PET-OMat-S (machine-learned potential) run on AlB2-type B2Mg (remark: without LO-TO splitting) finished: ω_max(Γ) = 687 cm^-1
GFN1-xTB (tight binding) run on C4HfSi3 (P3m1) (remark: without LO-TO splitting) finished: ω_max(Γ) = 838 cm^-1